Simulation summary

amorphous oxide with a metal composition of In:Ga:Zn = 1:4:1, O atom (bonded to 3 Ga; 2.96 Å from the defect) at an O vacancy (charge +2; the missing O was bonded to 2 Ga and 2 Zn; nearest metals Ga at 2.0 Å, Zn at 2.4 Å, Ga at 2.8 Å, Zn at 2.9 Å and Zn at 3.3 Å) by HSE06 on r2SCAN geometries (remark: such values missed their lab check; a learned potential made the glass) => ¹⁷O quadrupole coupling C_Q (eQV_zz/h) 5.40 MHz